{"formula": "Zn/GaSe monolayer with one upper-face Se monovacancy (one Zn atom, no substrate)", "xc": "HSE06+rVV10 on r2SCAN+rVV10 geometries", "remark": "not checked against measurements; a lower state that displaces an atom of the sheet isn't counted", "barrier to pass through the sheet from its deepest site [eV]": 1.69}